Simulation summary

Compound  Space group  Case  Theory  Remark  Softest optical mode frequency at q = 0 (negative if unstable) [1/cm]
tetragonal AuCuAs  P4/nmm, No. 129  -  PET-OMat-S (machine-learned potential)  -  27.68
cubic VNiSi  F-43m, No. 216  cell parameters taken from TaNiSi  PBEsol  -  224.7
orthorhombic Au2PdIn  Pmmm, No. 47  -  PET-OMat-S (machine-learned potential)  -  65.25
3R-GaSe  -  (0001)-plane biaxial strain: +3%  PBE+D3(BJ)  -  55.12
orthorhombic Ba2InSbS5  Cmc21, No. 36  -  MACE-MPA-0 (machine-learned potential)  -  -67.95
rock-salt HfN  Fm-3m  -3% uniaxial strain along [001]  PBE  -  469.9
orthorhombic MgAl3  Cmmm, No. 65  under biaxial strain of +3% in the (001) plane, other dimensions fixed  PBEsol  -  84.22
orthorhombic YIn2N3  Immm, No. 71  -  PET-OMAD-S (machine-learned potential)  -  124.5
hcp Cd  P63/mmc  -  PBEsol  -  36.84
trigonal Nb3Mo3C2N4  P-3m1, No. 164  -  PBEsol  -  96.48
monoclinic AgCuAl  C2/m, No. 12  -  EAM (force field)  doubtful: it relaxed to a cell whose proportions differ from the given one's by over 8%  91.35
orthorhombic Ti4GaAl3  Pmmm, No. 47  -  MACE-MPA-0 (machine-learned potential)  -  127.2